With DFT-PBE, we obtain for the (001) surface plane of baddeleyite TiO2 (10.0 Å thin film) a CBM depth below vacuum of 4.9 eV. Experiment gives TiO2 (phase not stated) an electron affinity of 4.1 eV.
Calculations on an isolated sheet of BiSbSeTe2 with DFT-PBE (remark: doubtful) yield a CBM depth below vacuum of 4.4 eV.
Calculations on the (001) surface plane of CaO (9.7 Å thin film) with HSE06@PBE yield a CBM depth below vacuum of 1.0 eV. When CaO (Fm-3m) is measured, the electron affinity is 0.8 eV (approximate).
Calculations on the (0001) surface of beta-Ge3N4 (space group P63/m) (6.2 Å film) with PBE+D3(BJ) yield a CBM depth below vacuum of 5.1 eV.
Calculations on an isolated sheet of SiAs with DFT (LDA) yield a CBM depth below vacuum of 4.1 eV.
Calculations on an isolated sheet of Bi2Sb2STeSe4 (space group Pm) (1L) with r2SCAN+rVV10 (remark: doubtful) yield a CBM depth below vacuum of 4.9 eV.
Calculations on a neutral tungsten monovacancy (V_W) in a sheet of WSSe (36-site supercell) with DFT-r2SCAN (remark: doubtful) yield a CBM depth below vacuum of 4.9 eV.
Calculations on the (11-20) surface of YAlO3 (space group R-3c) (10.5 Å film) with DFT (LDA) yield a CBM depth below vacuum of 2.9 eV.
With DFT-HSE06, we obtain for an isolated sheet of Sb2Te3 (space group R-3m) (1L) a CBM depth below vacuum of 4.1 eV.
Calculations on the (11-20) surface plane of InGaMgO4 (space group R3m) (6.6 Å thin film) with PBE+D3 yield a CBM depth below vacuum of 4.1 eV.
With r2SCAN+rVV10, we obtain for the (010) surface plane of La2ScInO6 (space group P2_1/c) (11.7 Å thin film) a CBM depth below vacuum of 2.6 eV.
Calculations on the (11-20) surface of Si2GeSn (space group R3m) (8.2 Å film, hydrogen-capped) with DFT-PBEsol yield a CBM depth below vacuum of 3.5 eV.
Calculations on the (010) surface plane of M'-type YTaO4 (11.1 Å thin film) with DFT-PBEsol yield a CBM depth below vacuum of 3.4 eV.
Calculations on an isolated sheet of GaSe with DFT-PBE yield a CBM depth below vacuum of 3.8 eV.
Calculations on an isolated sheet of CdCl2-type CoCl2 (space group R-3m) (3-layer stack) with rVV10 yield a CBM depth below vacuum of 6.1 eV.
Calculations on a thin (100)-oriented layer of Ga2Al3As5 (≈8-Å-thick layer, film plane {110} in the underlying cubic frame, outermost As exchanged for P) with DFT-PBEsol yield a CBM depth below vacuum of 4.2 eV.
With HSE06@PBE, we obtain for the (010) surface of Al4As3F3 (space group Cm) (5.9 Å film) a CBM depth below vacuum of 4.1 eV.
Calculations on an isolated sheet of V2Cl3Br3 with DFT-HSE06 (remark: doubtful: the cells may differ in a second way, such as a distortion that only some of them made, so their differences needn't come from the stated change) yield a CBM depth below vacuum of 5.9 eV.
With DFT-PBE, we obtain for the (11-20) surface of CdZnSe2 (space group R3m) (8.3 Å film) a CBM depth below vacuum of 4.1 eV.
With DFT-PBE, we obtain for the (001) surface plane of Al2Si2O7 (space group C2/c) (8.8 Å thin film) a CBM depth below vacuum of 1.9 eV.
With DFT-PBE, we obtain for the (010) surface plane of InGaS3 (space group Cm) (7.7 Å thin film) a CBM depth below vacuum of 4.4 eV.
Calculations on an isolated sheet of H2NiO2 (space group P-3m1) (1L) with rev-vdW-DF2 yield a CBM depth below vacuum of 1.9 eV.
With DFT (LDA), we obtain for the (100) surface of ThOSe (space group P4/nmm) (4.0 Å film) a CBM depth below vacuum of 3.6 eV.
With DFT-PBE, we obtain for the (010) surface plane of Al2PAs (space group Cm) (6.0 Å thin film) a CBM depth below vacuum of 5.1 eV.